DFT results

HISS+SOC run on PtIr2Ti3 in P4/mmm, No. 123, -1.2% biaxial strain in the (001) plane finished: calculated VBM–CBM gap = 0.00 eV
HSE06+D3 run on gamma-InSe, -3% uniaxial strain along [1-100], other dimensions held finished: calculated minimum direct energy gap = 1.470 eV, energy difference ΔE with respect to the unstrained lattice = 6.152 meV/atom, longitudinal stress in uniaxial tension (+) or compression (−) = -2.206 GPa; vs measured: unstrained InSe (rhombohedral, R3m): smallest direct gap = 1.35 eV
PBEsol run on Al2InAs2Sb in Cm, No. 8 (remark: doubtful: the gap is so narrow that the bands may be crossed or inverted) finished: calculated VBM–CBM gap = 0.14 eV
r²SCAN+rVV10 run on ilmenite-type TiNiO3, +4.5% uniaxial strain along [1-100], other dimensions held (remark: not the ground state) finished: calculated VBM–CBM gap = 2.22 eV
HSE06 run on Y2LuAlO in P4/mmm, at 10 GPa (remark: without LO-TO splitting) finished: top zone-centre optical mode = 503 1/cm
r²SCAN run on Cd2Zn2STe3 in Amm2 finished: directionally averaged hole effective mass (harmonic mean) = 0.241 mₑ
r²SCAN run on Mg3ZnSi2O8 in Cm finished: cell volume per atom = 8.7 A^3/atom
r²SCAN run on MgHfF6 in Fm-3m (remark: doubtful) finished: directionally averaged hole effective mass (harmonic mean) = 3.304 mₑ
PBEsol+SOC run on AuBa2 in R-3m, No. 166, on the lattice of Ba2Pt finished: average DOS within approximately ±0.2 eV of the Fermi level = 0.980 states/eV per atom, avg. Fermi velocity vF = 3.436 10⁵ m/s
MS-B86bl run on InSbO3 in R3m, No. 160 (remark: doubtful) finished: directionally averaged hole effective mass (harmonic mean) = 2.028 mₑ
r²SCAN run on SnLa2SrO6 in R3, No. 146, on the lattice of CaLa2SnO6 finished: mean distance to the closest neighbouring atom = 2.131 Å, Sr-site bond length averaged over the 6 nearest neighbours = 2.373 Å
r²SCAN+D3(BJ) run on Cu4As in I4/m, No. 87, +2.4% uniaxial strain along [110], other dimensions held finished: calculated VBM–CBM gap = 0.00 eV
r²SCAN+D3(BJ) run on 2H-SnS2 in P-3m1, No. 164, -3% uniaxial strain along [1-100] finished: cell volume per atom = 22.6 A^3/atom
HSE06 run on Rh2Mo in Cmcm, No. 63 (remark: doubtful: it includes the strain energy of another functional's geometry) finished: E_form = -0.27 eV atom⁻¹
PET-MAD-S 1.6 (machine-learned potential) run on ordered Mg0.6Zn0.4Se in I-4m2, No. 119 finished: lowest zone-center optical phonon frequency (negative if imaginary) = 50.44 1/cm
HSE06 run on K2RbCsI4 in P2/m, No. 10, at 2 GPa finished: calculated minimum direct energy gap = 5.145 eV
MS2 run on Sr2KNSe in P4/mmm, No. 123 finished: E_form = -0.83 eV atom⁻¹
r²SCAN run on Nb2ZrHfGe2 in I4mm, No. 107 finished: lowest zone-center optical phonon frequency (negative if imaginary) = 102.9 1/cm
PBEsol run on ZrTa2N3 in Ima2, No. 46 finished: resistivity ρ at 300 K = 30.3 μΩ cm
PBEsol run on Na3Rb2CsP2 in R-3m, No. 166 finished: G_VRH = 6.05 GPa, Young's modulus (Voigt–Reuss–Hill average) = 15.77 GPa, second-order elastic constant C11 = 19.61 GPa, second-order elastic constant C12 = 7.78 GPa, second-order elastic constant C13 = 9.20 GPa
HSEsol run on LuAl in Pm-3m finished: average DOS within approximately ±0.2 eV of the Fermi level = 0.311 states/eV per atom, avg. Fermi velocity vF = 8.391 10⁵ m/s
r²SCAN run on YSc3O8 in Cm, +1.6% biaxial strain in the (010) plane finished: energy difference ΔE with respect to the unstrained lattice = 4.860 meV/atom, mean in-plane stress σ∥ (positive = tensile) = 4.409 GPa
PBEsol run on AlAu5Hf in P4/mmm, No. 123 finished: E_form = -0.33 eV atom⁻¹
r²SCAN run on Ir3Cu in Cmmm, No. 65, -2.4% uniaxial strain along [100] finished: cell volume per atom = 13.7 A^3/atom